Calculated properties

orthorhombic TiTaC in Imma
functional: PBEsol
lattice parameter a: 6.164 Å
length of lattice vector b: 6.197 Å
length of lattice vector c: 8.283 Å

tetragonal TiWRuCu in P4mm
functional: PBEsol
lattice parameter a: 3.112 Å
length of lattice vector c: 5.768 Å
crystal density: 11.78 g/cm^3
mean nearest-neighbour (NN) spacing: 2.584 Å
smallest interatomic separation: 2.565 Å

alpha-LiAlO2 in R-3m, (11-20) surface, 8.4 Å film
functional: rSCAN
ionization energy: 6.18 eV

triclinic Sb₄Se₃Te₃ in P-1
functional: MACE-MPA-0+D3(BJ) (machine-learned potential)
bulk modulus B: 32 GPa

monoclinic Au₂InSb(100) surface in P2₁/m, d_slab = 11.2 Å
functional: PBE
surface energy: 0.35 J/m²

cobalt blue (CoAl₂O₄), substitutional Zn impurity at the Co site, 1 of 4 replaced
functional: LDA+U
calculated electronic gap between occupied and empty levels: 2.679 eV

orthorhombic Ga₄P₃As in Amm2
functional: GW (G₀W₀@PBE)
calculated bandgap: 1.93 eV
measured: GaP0.75As0.25 (alloy, F-43m): band gap = 2.12 eV (300 K, indirect, single-crystal epitaxial film, optical measurement)

rhombohedral InSe, nanosheet, 1L nanosheet
functional: HSE06@PBE
calculated lowest direct band-gap energy E_dir: 2.375 eV
measured: bulk InSe (rhombohedral, R3m): smallest direct gap = 1.35 eV

cubic In₄SbP₃ in P-43m
functional: revPBE+D3(BJ)
longitudinal sound velocity vl (polycrystalline): 4.316 km s⁻¹
polycrystalline transverse sound velocity: 2.279 km s⁻¹
Debye characteristic temperature from elastic data: 250.5 K

hexagonal Nb₄C₂PS in P-6m2, neutral C monovacancy, +2.4% biaxial (0001) strain, 32-atom supercell, elemental reference states
functional: PBE
E_f: 1.39 eV

CdI2-type GeI₂ in P-3m1, nanosheet, 2-layer-thick film
functional: LDA
ionization energy: 5.81 eV

NbMoCo4 in F-43m
functional: PBE
near-Fermi-level density of states (DOS, window half-width ≈ 0.4 eV): 1.655 states/eV per atom

monoclinic Sb₄SeTe₅(010) surface in Cm, d_slab = 6.3 Å
functional: PBEsol
mean nearest-neighbour (NN) spacing: 2.799 Å
separation of the film's two opposite outermost atomic planes: 6.342 Å
smallest interatomic separation: 2.565 Å

rhombohedral Mn₂TeSe in R-3m
functional: PBEsol
maximum spin magnetic moment on a single atom: 3.883 Bohr magnetons

orthorhombic BiSbS₂I₂ in Pmc2₁
functional: PBE+D3(BJ)
lattice parameter a: 4.106 Å
length of lattice vector b: 10.13 Å
length of lattice vector c: 8.438 Å
crystal density: 6.138 g/cm^3
mean nearest-neighbour (NN) spacing: 2.768 Å
mean spacing of neighbouring layers: 10.13 Å

trigonal Ga₅AlN₆(10-10) surface in P31m, d_slab = 4.8 Å
functional: PBEsol
surface energy: 1.98 J/m²

tetragonal Cu₂GaBSe₄(100) surface in I-4, d_slab = 10.7 Å
functional: LDA
E_vac − E_CBM: 5.27 eV

rhombohedral MgZnSe₂ in R3m, substitutional P impurity at the Se site (next to 3 Mg and 1 Zn), doped with 12.5% phosphorus
functional: PBEsol
lattice parameter a: 4.044 Å
length of lattice vector c: 20.34 Å
average distance from the dopant site to its 4 nearest neighbors: 2.440 Å
change in cell volume per atom: -0.965 %

hexagonal Mg₃SeTe₂(10-10) surface in P6₃mc, d_slab = 7.8 Å
functional: vdW-DF2
E_vac − E_CBM: 3.45 eV

4H-SiC, neutral C monovacancy (site 1 of 2), calculated in a cell of 32 atoms
functional: LDA
calculated max. energy gap near EF: 0.853 eV
calculated electronic gap between occupied and empty levels: 0.097 eV
measured: undoped SiC (4H, P63mc): band gap = 3.27 eV (indirect)

monoclinic Y₂Al₄InGaN₈ in C2/m
functional: LDA
hole effective mass (harmonic mean over directions): 0.507 m0

alpha-Ge₃N₄, neutral Li interstitial defect, Ge-rich limit, 28-atom supercell
functional: r2SCAN
remark: doubtful: it includes the strain energy of another functional's geometry
E_f: 0.31 eV

trigonal InGa₂SbAs₂ in P3m1, substitutional Cd impurity at the Ga site (next to 1 As and 3 Sb), doped with 12.5% cadmium
functional: revTPSS
near-Fermi-level density of states (DOS, window half-width ≈ 0.4 eV): 0.117 states/eV per atom

monoclinic CsLiAu₂S₂ in C2/m
functional: PET-OMat-S (machine-learned potential)
Debye characteristic temperature from elastic data: 101.0 K